First-principles data

Crystal & Space group & System & Functional & Remark & Result \\
\hline
wurtzite AlN & - & Y substituting for Al (YAl), +1 charge state, S = 1/2, symmetry close to Cs & r2SCAN on HSE06 geometries & - & net spin on all the Al atoms 0.00 electrons; net spin on all the N atoms 0.95 electrons; net spin on all the Y atoms 0.05 electrons \\
alpha-Al2O3 & R-3c, rhombohedral & C-Y pair (CO–YAl), q = +1, S = 1/2, approximately C1 symmetry & r2SCAN on HSE06 geometries & a lower, rearranged state exists & net spin on all the Al atoms 0.06 electrons; net spin on all the C atoms 0.69 electrons; net spin on all the O atoms 0.20 electrons; net spin on all the Y atoms 0.04 electrons \\